Computed values

Task: estimate the GGA-PBEsol result for hexagonal GaInO3.
Answer: directional harmonic mean hole mass ⟨1/m_h*⟩⁻¹ 1.570 mₑ

Task: estimate the GGA-PBE result for alpha-PbO2-type magnesium hydride.
Answer: directional harmonic mean hole mass ⟨1/m_h*⟩⁻¹ 1.154 mₑ

Q: What does DFT-LDA give for tetragonal CaFCl (P4/nmm) (+0.75% isotropic strain within the (001) plane) (remark: doubtful)?
A: The directional harmonic mean hole mass ⟨1/m_h*⟩⁻¹ is 1.332 mₑ.

Q: What does GGA-PBEsol give for cubic Au3La3As4 (I-43d) (remark: doubtful)?
A: The directional harmonic mean hole mass ⟨1/m_h*⟩⁻¹ is 0.698 mₑ.

Q: What does GGA-PBE give for rhombohedral Y2La4O9 (R3) (ε_biax = +1% in the (0001) plane, all other strains zero) (remark: doubtful)?
A: The directional harmonic mean hole mass ⟨1/m_h*⟩⁻¹ is 3.122 mₑ.

Q: What does r²SCAN+D3(BJ) give for rhombohedral In4Se3S (R3m)?
A: The directional harmonic mean hole mass ⟨1/m_h*⟩⁻¹ is 0.180 mₑ.

Task: estimate the r²SCAN+D4 result for trigonal CdZn2Mg3S3Se3 (P31m).
Answer: directional harmonic mean hole mass ⟨1/m_h*⟩⁻¹ 0.405 mₑ

Task: estimate the GGA-PBE result for tetragonal NaLuSSe (I41md) (+1.5% strain along [110], no Poisson relaxation).
Answer: directional harmonic mean hole mass ⟨1/m_h*⟩⁻¹ 0.536 mₑ, E_strained − E_unstrained 1.668 meV atom⁻¹ and uniaxial tensile stress (negative in compression) 1.523 GPa

Task: estimate the r²SCAN+D3(BJ) result for rhombohedral ZnMg6S7 (R-3m) (-1% uniaxial deformation along [0001]).
Answer: directional harmonic mean hole mass ⟨1/m_h*⟩⁻¹ 1.016 mₑ

Q: What does GGA-PBEsol give for orthorhombic Ge3CO8 (Cmmm)?
A: The directional harmonic mean hole mass ⟨1/m_h*⟩⁻¹ is 1.477 mₑ.

Q: What does r²SCAN give for tetragonal TiHfSr2O6 (P4/mmm) (remark: doubtful)?
A: The directional harmonic mean hole mass ⟨1/m_h*⟩⁻¹ is 1.259 mₑ.

Q: What does rev-vdW-DF2 give for W2S3Te (P3m1) (-1% uniaxial strain along [1-100])?
A: The directional harmonic mean hole mass ⟨1/m_h*⟩⁻¹ is 0.893 mₑ, the E_strained − E_unstrained is 1.343 meV atom⁻¹ and the uniaxial tensile stress (negative in compression) is -2.111 GPa.

Task: estimate the DFT-LDA result for γ-Zn3P2O8 (P21/c) (+1% uniaxial deformation along [010]).
Answer: directional harmonic mean hole mass ⟨1/m_h*⟩⁻¹ 2.101 mₑ

Task: estimate the LAK result for orthorhombic K4Cl3Br (Pmmm) (+1.2% isotropic strain within the (010) plane).
Answer: directional harmonic mean hole mass ⟨1/m_h*⟩⁻¹ 1.039 mₑ

Task: estimate the r²SCAN+D3(BJ)-ATM result for monoclinic V2NbTaO10 (Pm).
Answer: directional harmonic mean hole mass ⟨1/m_h*⟩⁻¹ 2.394 mₑ

Q: What does DFT-LDA give for orthorhombic Ge2N2O (Cmc21)?
A: The directional harmonic mean hole mass ⟨1/m_h*⟩⁻¹ is 1.716 mₑ.